First-principles data

Compound, Space group, Method, Magnetic moment per atom [μB per atom]
Cu2GeSe2S, Imm2, r²SCAN+rVV10, 0.00
BaSi2O5, Cmce, HSE06, 0.00
Ti3SiC, Cmcm, r2SCAN, 0.00
MgBi4O8, P-1, r2SCAN, 0.00
Sn4Cu8Sr3, P63mc, r2SCAN, 0.00
VKOF4, P21/c, r2SCAN, 0.00
MnZnPb2O6, R3, HSE06, 0.50
RuSi2, Cmce, r2SCAN, 0.00